First-principles data

TiCuNaS3 in Cmcm, No. 63 | r2SCAN+rVV10 | volume: 17.7 Å^3/atom
PbPd5Li2 in P4/mmm, No. 123 | DFT-r2SCAN | magnetic moment per atom: 0.00 Bohr magnetons per atom